First-principles data

Within r2SCAN with the coupling to phonons, fluorite-type rhodium dihydride is found to have a linear specific heat coefficient at the r2SCAN level of 2.37 mJ/(mol K²).